Calculated properties

Cu solute at the Σ9 (114)[11̄0] STGB in bcc Mo, Mo-site substitution, solute areal density 4.75 nm⁻² | r²SCAN | shortest Cu-Mo distance 2.49 Å | Bader charge of the Cu solute -0.63 e | expansion normal to the boundary, relative to the clean one -0.29 Å